Computed values

Y2VCo2 (space group Immm, No. 71), cell parameters taken from Y2TaCo2
functional: DFT (PBEsol)
density of states N(E) averaged over approximately E_F ± 0.2 eV: 1.210 states/eV per atom

Co3PtNi2 (space group P3m1, No. 156)
functional: N12
density of states N(E) averaged over approximately E_F ± 0.2 eV: 1.140 states/eV per atom
spin polarization near the Fermi level: -72.39 %
maximum local spin moment: 1.691 Bohr magnetons

La2Ni4InSi3 (space group P-4m2, No. 115), under uniaxial strain of -4.5% in the [100] direction
functional: DFT (PBEsol)
density of states N(E) averaged over approximately E_F ± 0.2 eV: 0.714 states/eV per atom
strain energy E_s: 12.52 meV/atom
σ_uniaxial (tensile > 0): -5.364 GPa

Au3Mg (space group I4/mmm, No. 139), under uniaxial strain of +2% in the [001] direction
functional: OFR2
density of states N(E) averaged over approximately E_F ± 0.2 eV: 0.300 states/eV per atom
⟨v_F⟩: 11.15 10⁵ m/s
strain energy E_s: 1.287 meV/atom
σ_uniaxial (tensile > 0): 1.215 GPa

RuCo2Pt5Ni2 (space group P2/m, No. 10)
functional: r2SCAN meta-GGA
density of states N(E) averaged over approximately E_F ± 0.2 eV: 0.879 states/eV per atom
spin polarization near the Fermi level: -42.82 %
maximum local spin moment: 2.194 Bohr magnetons

Nb5Pd2 (space group I4/mmm, No. 139)
functional: HSE06 hybrid DFT
density of states N(E) averaged over approximately E_F ± 0.2 eV: 0.737 states/eV per atom

Ca3Hg2As4 (space group C2/m), on the lattice of Ca3Zn2As4
functional: HSE06 hybrid DFT
density of states N(E) averaged over approximately E_F ± 0.2 eV: 0.074 states/eV per atom

AgSnGe2Te4 (space group P2/m), +1.5% uniaxial strain along [010]
functional: DFT-LDA
density of states N(E) averaged over approximately E_F ± 0.2 eV: 0.467 states/eV per atom

PdTe5 (space group C2/m)
functional: HSE06 hybrid DFT
density of states N(E) averaged over approximately E_F ± 0.2 eV: 0.086 states/eV per atom

GeSiC3 (space group Imm2, No. 44), pressure: 7.5 GPa
functional: DFT (PBEsol)
density of states N(E) averaged over approximately E_F ± 0.2 eV: 0.076 states/eV per atom

MnPtCu2 (space group P4/mmm)
functional: PBEsol+SOC
density of states N(E) averaged over approximately E_F ± 0.2 eV: 0.347 states/eV per atom
maximum local spin moment: 3.791 Bohr magnetons
largest magnitude of the atomic orbital moment μ_L: 0.042 Bohr magnetons

Ca3Au2AgTl3 (space group P-62m)
functional: r2SCAN meta-GGA
remark: doubtful
density of states N(E) averaged over approximately E_F ± 0.2 eV: 0.516 states/eV per atom

Pd3Cu2 (space group R-3m), on the lattice of Ni3Cu2
functional: r2SCAN meta-GGA
density of states N(E) averaged over approximately E_F ± 0.2 eV: 0.703 states/eV per atom

Zr8Mo (space group I4/mmm, No. 139)
functional: DFT (PBEsol)
density of states N(E) averaged over approximately E_F ± 0.2 eV: 1.509 states/eV per atom

BaPd2As2 (space group P4/mmm, No. 123), pressure: 3 GPa
functional: DFT (PBEsol)
density of states N(E) averaged over approximately E_F ± 0.2 eV: 0.400 states/eV per atom
enthalpy difference with respect to the I4/mmm structure: 9.35 meV/atom

anti-CdCl2-type Y2C
functional: WC
density of states N(E) averaged over approximately E_F ± 0.2 eV: 0.938 states/eV per atom
⟨v_F⟩: 2.156 10⁵ m/s